DFT results

diamond (C), pair made of a substitutional Al impurity and a substitutional O impurity (AlC–OC), charge -2, spin 1/2, about C1 symmetry, nucleus: C with 1 O at 1.29 Å and 3 C at 1.50 to 1.53 Å, 3.0 Å from the atom with the most spin by DFT-HSE06 → smallest-magnitude principal value of the ¹³C hyperfine tensor 22.2 MHz, principal ¹³C hyperfine coupling constant of intermediate magnitude 22.6 MHz, principal ¹³C hyperfine coupling constant of largest magnitude 35.8 MHz, core polarisation term of the ¹³C isotropic HFCC -3.33 MHz
electron-impact ion-pair formation from gas-phase ZrCl3(NiPr2) yielding ZrCl3⁻ and rearranged NiPr2⁺ by B2GP-PLYP-D3(BJ)//ωB97X-D3(BJ) (remark: not checked against measurements; a ground state's spin is unsure; spin-contaminated) → thermodynamic energy threshold E_thr at 0 K 7.45 eV
solution-phase oxidation by ClO⁻ of the Si–Si linkage in SiH2(OH)–SiH3 (a cluster mimicking silicon, with water as solvent), 1 M etchant, 3 extra explicit solvent waters, competing path to the lowest found, oxidation in multiple steps by ωB97M-V/C-PCM//B3LYP-D4 (remark: this method missed its lab check; only the oxidant's O transfer was searched, and its Cl transfer may be much faster) → Δ‡G at 25 °C (greatest increase from the reactants or any preceding local minimum) 38.1 kJ/mol
c-BN, Bi at the B position (BiB), growth conditions chosen to minimise the dopant's formation energy, chemical potentials of 0 eV (Bi) and -1.6 eV (B) referenced to the elements by r2SCAN with HSE06 band edges (remark: not converged with the cell's size; an unsure finite-size correction; not checked against measurements) → formation energy at the VBM for charge state +2 10.12 eV
α-cristobalite SiO2(101) surface with 2.4 OSi(CH3)3 and 2.4 OH groups per nm², C atom (in a molecule with no bond to the surface; bonded to 2 H, N and C; one of 4 alike) of intact adsorbed Hf(NEtMe)4, coverage 0.61 × 10¹⁴ cm⁻² by PBEsol ΔSCF on r2SCAN+rVV10 geometries (remark: its lab check passed, but had no case like this; one of several forms of this termination) → EB(C 1s) (adsorbate-free surface E_vac = 0, calibrated to one experimental line) 290.15 eV
Al2O3 layer on the (0001) surface of GaN, N atom (bonded to 3 Ga at 1.84 Å; 2.1 Å from the defect's centre; 6.1 Å into the GaN from the interface at the N face (000-1) of GaN) at a Ga vacancy (charge -3; 6.1 Å into the GaN from the interface at the Ga face (0001) of GaN) in a stack by HSE06 ΔSCF (remark: atoms' shifts narrowly missed their lab check; one small model of the interface; the glass has partly ordered) → shift in the nitrogen 1s core-electron binding energy from its mean inside the pristine GaN -2.61 eV
rutile O2Ti, Rh at the Ti position (RhTi), charge 0, spin 1/2, about C2h symmetry, nucleus: O with 1 Rh at 1.95 Å and 2 Ti at 1.98 to 1.99 Å, 1.95 Å from the atom with the most spin, mean of 2 alike by r2SCAN on HSE06 geometries → CQ(¹⁷O) -4.16 MHz, site spin magnetisation (Voronoi-cell integration) 0.101 electrons
bare Cu(110), C atom (in C3H9Si; bonded to 3 H and Si; one of 3 alike) of the adsorbed product of the step SiMe3(NMe2) → SiMe3* + NMe2*, coverage 0.93 per nm² by RPBE ΔSCF on r2SCAN+rVV10 geometries (remark: not checked against measurements; the product may have lower forms) → core-level C 1s binding-energy shift (relative to C bonded to 3 H and Si in gaseous SiMe3(NMe2), after adding the adsorbate-free surface's work function) -1.60 eV
Cl–Ge(100)(2×1) with one Ge–Cl bond per dimer atom, C atom (in C8H24HfN4; bonded to 3 H and N; C-N 1.48 Å; one of 2 alike) of reacted Hf(NMe2)4 (turned into C8H24ClHfN4 (with Cl from the slab, on Ge)), coverage 0.78 × 10¹⁴ cm⁻² by r2SCAN+rVV10 (remark: other products may be lower) → shortest C–H bond length 1.09 Å, max. C-H bond distance 1.10 Å, height above the topmost non-hydrogen atom of the adsorbate-free surface -0.2 Å
Mo(CO)6 adsorbate on a Mo/Si-terminated (110) slab of tetragonal MoSi2 by optB88-vdW//rev-vdW-DF2 (remark: the same calculation in rev-vdW-DF2 missed its lab check on binding energies) → adsorption free energy in the harmonic approximation at 200 °C and 10 Pa 0.17 eV, adsorption free energy in the harmonic approximation at 300 °C and 10 Pa 0.46 eV, adsorption free energy in the harmonic approximation at 400 °C and 10 Pa 0.73 eV
clean CoSi2(111) surface with Si–Co–Si trilayer termination, Cl atom (bonded to W, and to Si of the surface; one of 2 alike) of intact adsorbed WOCl4, coverage 0.91 × 10¹⁴ cm⁻² by r2SCAN on r2SCAN+rVV10 geometries (remark: partly dissociated, with a bond stretched by over 18%; at best metastable, as a reacted form is lower) → ground-state Bader charge of Cl -0.61 e, final-state partial charge on Cl from Bader analysis, including the charge of the core hole -0.04 e, ΔN_Bader of the adsorbate (core-hole state minus ground state, overestimates charge transfer) 0.60, range of initial-state Cl 2p3/2 core-level shifts among like atoms (max − min) 0.32 eV
α-quartz GeO2 (P3121), vacancy of O next to interstitial H, charge -1, C2 symmetry, local vibrational mode: the 2nd highest of 4, a bend or wag of H across its bond to O by DFT-r2SCAN (remark: the structure may be metastable in r2SCAN) → mode frequency (harmonic) 1090 cm^-1, wavenumber ν̃ in the harmonic approximation for ²H on the defect's H site 780 cm^-1, harmonic wavenumber after ¹⁶O → ¹⁸O isotopic substitution of one oxygen atom 0.97 Å from the defect's hydrogen 1089 cm^-1